amorphous In-Ga-Zn oxide (In:Ga:Zn = 1:3:2), Ga atom (with a share of the trapped electrons; neighbours O at 1.84, 1.88 and 1.92 Å; nearest metal In at 2.65 Å; 4.57 Å from the defect) at interstitial H (charge -1; as a hydroxyl; nearest metals Ga at 2.4 Å, Zn at 2.5 Å, Zn at 2.5 Å, Zn at 2.7 Å and Ga at 2.7 Å); DFT (r2SCAN) (remark: such values missed their lab check; a learned potential made the glass; metals trap two of the electrons, and in HSE06 such forms are almost never as stable as charge +1; includes a lasting rearrangement of the glass; the sign means little, as η is near 1); NQCC C_Q for Ga-71: 12.1 MHz; η (EFG): 0.95
amorphous InGaZnO4 with a low mass density of 4.75 g cm⁻³, Ga atom (bonded to 4 O; 3.46 Å from the defect) at interstitial H (charge -1; as a hydroxyl; nearest metals Zn at 2.3 Å, Ga at 2.3 Å, In at 2.6 Å, In at 2.8 Å and In at 2.8 Å); LAK on r2SCAN geometries (remark: such values missed their lab check; a learned potential made the glass; it may ionize in a larger cell; metals trap two of the electrons, and in HSE06 such forms are almost never as stable as charge +1; includes a lasting rearrangement of the glass); NQCC C_Q for Ga-71: 25.8 MHz
amorphous In-Ga oxide (In:Ga = 1:2), Ga atom (bonded to 4 O; 3.98 Å from the defect) at an O vacancy (charge 0; the missing O was bonded to 4 Ga; nearest metals Ga at 1.8 Å, Ga at 2.1 Å, Ga at 2.3 Å, Ga at 2.3 Å and Ga at 3.2 Å); DFT (r2SCAN) (remark: such values missed their lab check; a learned potential made the glass); NQCC C_Q for Ga-71: -12.2 MHz; η (EFG): 0.73
amorphous In-Ga-Zn oxide (In:Ga:Zn = 2:2:1), Ga atom (bonded to 4 O; 3.61 Å from the defect) at interstitial H (charge -1; as H on metal; nearest metals Zn at 1.6 Å, In at 1.9 Å, In at 3.0 Å, Zn at 3.3 Å and Zn at 3.3 Å); DFT (r2SCAN) (remark: such values missed their lab check; a learned potential made the glass; usually not the lowest form at this charge; includes a lasting rearrangement of the glass); NQCC C_Q for Ga-71: 21.2 MHz; η (EFG): 0.26
a-GaZnO (Ga:Zn = 5:1), Ga atom (bonded to 4 O; 3.48 Å from the defect) at interstitial H (charge -1; as H on metal; nearest metals Ga at 1.5 Å, Ga at 1.8 Å, Ga at 3.0 Å, Ga at 3.1 Å and Ga at 3.2 Å); LAK on r2SCAN geometries (remark: such values missed their lab check; a learned potential made the glass; usually not the lowest form at this charge); NQCC C_Q for Ga-71: 14.0 MHz
amorphous In-Ga-Zn-O (In:Ga:Zn = 3:1:2), Ga atom (bonded to 4 O; 3.89 Å from the defect) at an O vacancy (charge 0; the missing O was bonded to 2 In and 1 Ga; nearest metals In at 1.7 Å, In at 2.3 Å, Ga at 2.4 Å, Ga at 3.1 Å and Zn at 3.5 Å); HSE06 on r2SCAN geometries (remark: such values missed their lab check; a learned potential made the glass; it may ionize in a larger cell); NQCC C_Q for Ga-71: 19.5 MHz
a-InGaO (In:Ga = 1:5), Ga atom (bonded to 5 O; 3.23 Å from the defect) at an O vacancy holding two H (charge +2; as one H on metal and a hydroxyl; the missing O was bonded to 1 In and 3 Ga; nearest metals Ga at 1.9 Å, Ga at 2.2 Å, Ga at 2.3 Å, In at 2.5 Å and Ga at 3.6 Å); HSE06 on r2SCAN geometries (remark: such values missed their lab check; a learned potential made the glass); NQCC C_Q for Ga-71: -7.9 MHz
amorphous In-Ga-Zn-O (In:Ga:Zn = 1:3:6), Ga atom (bonded to 5 O at 1.87 to 2.06 Å), quenched structure 4, no defects; LAK on r2SCAN geometries (remark: such values missed their lab check; a learned potential made the glass); NQCC C_Q for Ga-71: 15.5 MHz
amorphous In-Ga-Zn-O (In:Ga:Zn = 1:2:1), Ga atom (bonded to 4 O at 1.83 to 1.87 Å), quenched structure 1, no defects; LAK on r2SCAN geometries (remark: such values missed their lab check; a learned potential made the glass); NQCC C_Q for Ga-71: 8.2 MHz
amorphous In-Ga-Zn-O (In:Ga:Zn = 1:1:2), Ga atom (bonded to 4 O; 2.87 Å from the defect) at interstitial H (charge -1; as H on metal; nearest metals Zn at 1.7 Å, In at 1.9 Å, Zn at 2.7 Å, Ga at 2.9 Å and Zn at 3.4 Å); DFT (r2SCAN) (remark: such values missed their lab check; a learned potential made the glass; usually not the lowest form at this charge; includes a lasting rearrangement of the glass); NQCC C_Q for Ga-71: 14.4 MHz; η (EFG): 0.43
amorphous In-Ga-Zn oxide (In:Ga:Zn = 3:2:1), Ga atom (bonded to 4 O; 3.41 Å from the defect) at an O vacancy (charge 0; the missing O was bonded to 2 In and 1 Ga; nearest metals In at 1.8 Å, In at 2.3 Å, Ga at 2.6 Å, Ga at 3.0 Å and Ga at 3.3 Å); LAK on r2SCAN geometries (remark: such values missed their lab check; a learned potential made the glass; it may ionize in a larger cell; the sign means little, as η is near 1); NQCC C_Q for Ga-71: -9.2 MHz
amorphous Ga2O3, Ga atom (bonded to 6 O; to 5 O without the defect; 3.97 Å from the defect) at an O vacancy (charge 0; the missing O was bonded to 3 Ga; nearest metals Ga at 1.7 Å, Ga at 1.9 Å, Ga at 3.1 Å, Ga at 3.2 Å and Ga at 3.7 Å); LAK on r2SCAN geometries (remark: such values missed their lab check; a learned potential made the glass; includes a lasting rearrangement of the glass); NQCC C_Q for Ga-71: 13.0 MHz
amorphous In-Ga-Zn-O (In:Ga:Zn = 3:1:1), Ga atom (bonded to 4 O; 3.76 Å from the defect) at interstitial H (charge -1; as a hydroxyl; nearest metals Ga at 2.4 Å, Zn at 2.7 Å, Ga at 2.8 Å, Zn at 2.8 Å and Zn at 3.0 Å); DFT (r2SCAN) (remark: such values missed their lab check; a learned potential made the glass; it may ionize in a larger cell; metals trap two of the electrons, and in HSE06 such forms are almost never as stable as charge +1; includes a lasting rearrangement of the glass); NQCC C_Q for Ga-71: 20.0 MHz; η (EFG): 0.49
a-GaZnO (Ga:Zn = 2:1), Ga atom (bonded to 4 O; 2.99 Å from the defect) at an O vacancy holding two H (charge 0; as two H on metals; the missing O was bonded to 3 Ga; nearest metals Ga at 1.6 Å, Ga at 2.2 Å, Ga at 3.1 Å, Zn at 3.2 Å and Ga at 3.3 Å); HSE06 on r2SCAN geometries (remark: such values missed their lab check; a learned potential made the glass); NQCC C_Q for Ga-71: 22.8 MHz
amorphous In-Ga-Zn-O (In:Ga:Zn = 1:4:1), Ga atom (bonded to 5 O; to 4 O without the defect; 3.73 Å from the defect) at an O vacancy holding one H (charge -1; as H on metal; the missing O was bonded to 3 Ga; nearest metals Ga at 1.5 Å, Ga at 1.6 Å, Ga at 2.1 Å, Ga at 2.7 Å and Ga at 3.4 Å); DFT (r2SCAN) (remark: such values missed their lab check; a learned potential made the glass; metals trap two of the electrons, and in HSE06 such forms are almost never as stable as charge +1); NQCC C_Q for Ga-71: -19.7 MHz; η (EFG): 0.88
a-InGaO (In:Ga = 1:1), Ga atom (bonded to 4 O; 3.77 Å from the defect) at an O vacancy (charge +2; the missing O was bonded to 3 In; nearest metals In at 1.9 Å, In at 2.3 Å, In at 2.4 Å, In at 3.1 Å and Ga at 3.2 Å); HSE06 on r2SCAN geometries (remark: such values missed their lab check; a learned potential made the glass; the sign means little, as η is near 1); NQCC C_Q for Ga-71: 9.0 MHz